{"formula": "rhombohedral In3GaTe2Se2", "sg": "R3m, #160", "xc": "PBEsol+D3(BJ)", "remark": "doubtful: the gap is so narrow that the bands may be crossed or inverted", "calculated electronic band gap [eV]": 0.14}
{"formula": "TaMo3Se8", "sg": "P-6m2", "case": "+1.6% biaxial strain in the (0001) plane, other dimensions held", "xc": "r²SCAN+rVV10", "calculated electronic band gap [eV]": 0.00}
{"formula": "monoclinic Ga2Si2O7", "sg": "C2/m, #12", "case": "ε_[001] = -2.4%, uniaxial", "xc": "RS-DDH", "calculated electronic band gap [eV]": 6.77}
{"formula": "monoclinic Pb2Si3O8", "sg": "C2/m, #12", "xc": "GGA-PBEsol", "remark": "doubtful: it relaxed to a cell whose proportions differ from the given one's by over 8%", "calculated electronic band gap [eV]": 2.95}
{"formula": "tetragonal HfNb2Cu", "sg": "P4/mmm, #123", "xc": "PBEsol+SOC", "calculated electronic band gap [eV]": 0.00}
{"formula": "hexagonal Hf3Zr3CoBi2", "sg": "P-62m, #189", "xc": "AM05", "calculated electronic band gap [eV]": 0.00}
{"formula": "hexagonal Ni3C", "sg": "P6_322, #182", "xc": "HSE", "calculated electronic band gap [eV]": 0.00}
{"formula": "monoclinic Mo3WTe2S2Se4", "sg": "Pm, #6", "xc": "M11-L", "calculated electronic band gap [eV]": 0.50}